First-principles data

compound; symmetry; theory; result
Cs2TaSBr5; I4mm; r²SCAN+rVV10 shifted to the HSE06 gap; "n∞ 2.01; clamped-ion dielectric permittivity ε(∞) 4.04; real part of the complex refractive index at 589 nm 2.11; double refraction at long wavelengths 0.083; birefringence Δn at 589 nm 0.100; Abbe no. 13"
AgCuScF6; C2/c; r²SCAN shifted to the HSE06 gap; "n∞ 1.55; clamped-ion dielectric permittivity ε(∞) 2.41; real part of the complex refractive index at 589 nm 1.58; double refraction at long wavelengths 0.084; birefringence Δn at 589 nm 0.109; Abbe no. 22"
ordered K₀.₅Li₀.₅NdMo₂O₈; C2/c; r²SCAN shifted to the HSE06 gap; "n∞ 2.04; clamped-ion dielectric permittivity ε(∞) 4.16; real part of the complex refractive index at 589 nm 2.09; double refraction at long wavelengths 0.037; birefringence Δn at 589 nm 0.040; Abbe no. 28"
Fr2USe3; Cmcm; r²SCAN+rVV10 shifted to the HSE06 gap; "n∞ 2.01; clamped-ion dielectric permittivity ε(∞) 4.05; real part of the complex refractive index at 589 nm 2.09; double refraction at long wavelengths 0.092; birefringence Δn at 589 nm 0.123; threshold energy for direct absorption of 1 per micrometer 2.83 eV"